Simulation summary

With GGA-PBEsol, we obtain for PtFeNi2 (Pmmm) (lattice fixed to that of MnFeNi2) an avg. NN distance rNN of 2.399 Å and a mean Pt-site bond distance (CN = 12) of 2.507 Å. With GGA-PBE, we obtain for InGaAlN3 (Cm) (+2.4% biaxial strain parallel to (010), zero out-of-plane strain) an avg. NN distance rNN of 1.989 Å, a shortest Al nearest-neighbour distance of 1.890 Å and a first-shell Al bond distance (max.) of 2.009 Å. With GGA-PBEsol, we obtain for Pb2FeNbO6 (P4/mmm) (under +4.5% shear between [001] and [100]) an avg. NN distance rNN of 2.099 Å, a shortest Fe nearest-neighbour distance of 1.977 Å and a first-shell Fe bond distance (max.) of 1.982 Å. Calculations on Ni2ZnO4 (I41/a) (lattice fixed to that of Cu2ZnO4) with GGA-PBEsol yield an avg. NN distance rNN of 1.921 Å and a mean Ni-site bond distance (CN = 4) of 1.909 Å. Calculations on WMoS3Te (Imm2) (-2.25% biaxial strain parallel to (010), zero out-of-plane strain) with PBE+D3(BJ) yield an avg. NN distance rNN of 2.441 Å, a shortest Mo nearest-neighbour distance of 2.389 Å and a first-shell Mo bond distance (max.) of 2.403 Å. Calculations on TaWN2 (P3m1) (+4.5% biaxial strain in the (0001) plane, other dimensions held) with GGA-PBE yield an avg. NN distance rNN of 2.015 Å, a shortest Ta nearest-neighbour distance of 2.025 Å and a first-shell Ta bond distance (max.) of 2.128 Å. With GGA-PBE, we obtain for Pt2AlO4 (Fd-3m) (lattice fixed to that of Ni2AlO4) an avg. NN distance rNN of 1.804 Å and a mean Pt-site bond distance (CN = 6) of 2.088 Å. Calculations on KYHf2O6 (P4/mmm) (lattice fixed to that of KLaHf2O6) with GGA-PBEsol yield an avg. NN distance rNN of 2.194 Å and a mean Y-site bond distance (CN = 12) of 2.728 Å. Calculations on NbTiSi4 (Amm2) (lattice fixed to that of HfTiSi4) with GGA-PBEsol yield an avg. NN distance rNN of 2.534 Å and a mean Nb-site bond distance (CN = 10) of 2.739 Å. With GGA-PBE, we obtain for InGa4As5 (Imm2) (lattice fixed to that of InGa4P5) an avg. NN distance rNN of 2.403 Å and a mean As-site bond distance (CN = 4) of 2.425 Å. Calculations on NaPd3 (I4/mmm) (+3% biaxial strain parallel to (001), zero out-of-plane strain) with GGA-PBEsol yield an avg. NN distance rNN of 2.834 Å, a shortest Pd nearest-neighbour distance of 2.834 Å and a first-shell Pd bond distance (max.) of 2.870 Å. Calculations on HfWO4 (Cmmm) (-1.5% biaxial strain parallel to (001), zero out-of-plane strain) with r²SCAN yield an avg. NN distance rNN of 2.006 Å, a shortest W nearest-neighbour distance of 1.971 Å and a first-shell W bond distance (max.) of 2.039 Å. With GGA-PBEsol, we obtain for YPd3Ge (P4mm) (+3% biaxial strain in the (001) plane, other dimensions held) an avg. NN distance rNN of 2.536 Å, a shortest Y nearest-neighbour distance of 2.976 Å and a first-shell Y bond distance (max.) of 3.743 Å. With r²SCAN, we obtain for moganite (SiO2) (C2/c) (+2% uniaxial strain along [001], other dimensions held) an avg. NN distance rNN of 1.612 Å, a shortest Si nearest-neighbour distance of 1.611 Å and a first-shell Si bond distance (max.) of 1.622 Å. With GGA-PBEsol, we obtain for Au3Ni (Pm-3m) (lattice fixed to that of Pt3Ni) an avg. NN distance rNN of 2.704 Å and a mean Au-site bond distance (CN = 12) of 2.704 Å. Calculations on PtCo (R-3m) (lattice fixed to that of RuCo) with GGA-PBE yield an avg. NN distance rNN of 2.588 Å and a mean Pt-site bond distance (CN = 12) of 2.605 Å. Calculations on L10 PtFe (-4.5% biaxial strain parallel to (110), zero out-of-plane strain) with GGA-PBEsol (remark: not the ground state) yield an avg. NN distance rNN of 2.523 Å, a shortest Fe nearest-neighbour distance of 2.523 Å and a first-shell Fe bond distance (max.) of 2.640 Å. With GGA-PBE, we obtain for IrCo2NiGe2 (P-4m2) (lattice fixed to that of IrPd2NiGe2) an avg. NN distance rNN of 2.541 Å and a mean Co-site bond distance (CN = 13) of 2.935 Å. Calculations on WMo3O12 (Pm) (+1.5% uniaxial strain along [100], other dimensions held) with rVV10 yield an avg. NN distance rNN of 1.783 Å, a shortest Mo nearest-neighbour distance of 1.689 Å and a first-shell Mo bond distance (max.) of 2.225 Å. With GGA-PBEsol, we obtain for CuNiCl4 (Cmmm) (on the lattice of CuFeCl4) an avg. NN distance rNN of 2.311 Å and a mean Ni-site bond distance (CN = 6) of 2.350 Å. Calculations on HfGeO4 (hafnium germanate) (I41/a) (under +4.5% shear between [100] and [001]) with r²SCAN yield an avg. NN distance rNN of 1.831 Å, a shortest Hf nearest-neighbour distance of 2.107 Å and a first-shell Hf bond distance (max.) of 2.312 Å. With GGA-PBE, we obtain for ZnP2O6 (zinc metaphosphate) (C2/c) (under +6.75% shear between [001] and [010]) an avg. NN distance rNN of 1.583 Å, a shortest P nearest-neighbour distance of 1.492 Å and a first-shell P bond distance (max.) of 1.618 Å. With GGA-PBEsol, we obtain for AlTaO4 (Pbcn) (+1% biaxial strain in the (010) plane, other dimensions held) an avg. NN distance rNN of 1.906 Å, a shortest Ta nearest-neighbour distance of 1.928 Å and a first-shell Ta bond distance (max.) of 2.082 Å. Calculations on Mg4ZrSiO8 (C2/m) (lattice fixed to that of Mg4ZrTiO8) with GGA-PBEsol yield an avg. NN distance rNN of 1.922 Å and a mean Si-site bond distance (CN = 6) of 1.876 Å.